| Compound | Space group | System | Theory | Remark | Result | experiment |
|---|---|---|---|---|---|---|
| B2 TiRu | Pm-3m | at 6 GPa | DFT (LDA) | - | calculated band gap 0.0 eV | TiRu (B2, Pm-3m) at ambient pressure: band gap 0 eV (a metal, no gap) |
| S$_{4}$TaW | - | 2D sheet, isotropic in-plane strain of -1.5% | DFT (LDA) | - | calculated band gap 0.0 eV | - |
| Ge$_{7}$Pb | Pmm2 | - | PET-MAD-S 1.6 (machine-learned potential) | without LO-TO splitting | highest zone-center phonon 278 cm-1 | - |
| CoFe | Pm$\bar{3}$m | uniaxial strain ∥ [111]: -1% | DFT-PBEsol | - | magnetic moment 2.2 μB/atom | unstrained CoFe (ordered CsCl type, Pm-3m): saturation moment per atom 2.5 μB (298 K, atomically ordered, approximate value) |
| AsCdIZn | R3m | - | PBEsol+D3 | - | shear modulus (Hill average) 12.43 GPa; Young's modulus (Hill average) 33.46 GPa; elastic constant C11 78.14 GPa; elastic constant C12 54.50 GPa; elastic constant C13 10.84 GPa; elastic constant C33 47.46 GPa | - |
| maldonite (Au$_{2}$Bi) | - | - | DFT-PBEsol | - | density 15.81 g/cm³; mean distance to the nearest neighbour 2.980 Å; lattice constant a 7.971 Å; mean distance from the Bi site to its 16 nearest neighbours 3.341 Å | density 15.891 g/cm³ (maldonite, Cu2Mg type, 298 K, X-ray density), a = 7.97 Å (maldonite, C15 type) |
| cubic cesium hexafluoroaluminate | Fm$\bar{3}$m | uniaxial strain ∥ [111]: -1% | DFT-PBEsol | - | calculated band gap 6.5 eV | - |
| Co$_{5}$NbTa$_{2}$Ti$_{2}$ | P4/mmm | -1.5% equibiaxial strain in (110) | vdW-DF | - | volume 14 Å³/atom | - |
| LuO$_{3}$Y | R3c | - | DFT-PBEsol | - | lattice constant a 5.683 Å; lattice constant c 14.82 Å; density 7.494 g/cm³; mean distance to the nearest neighbour 2.183 Å; shortest distance from Lu to its first shell of neighbours 2.172 Å; longest distance from Lu to its first shell of neighbours 2.286 Å | - |
| B1 lanthanum monosulfide | - | - | PET-MAD-S 1.6 (machine-learned potential) | - | formation energy -2.5 eV/atom | formation enthalpy -456 kJ/mol (298 K) |
| tetragonal HfNbO8VZr | I-4 | under 1.5 GPa pressure | r²SCAN+D3(BJ) | - | volume 11 Å³/atom | - |
| MoSe$_{2}$ (molybdenum diselenide) | - | 2D sheet | revPBE | without LO-TO splitting | highest zone-center phonon 340 cm-1 | - |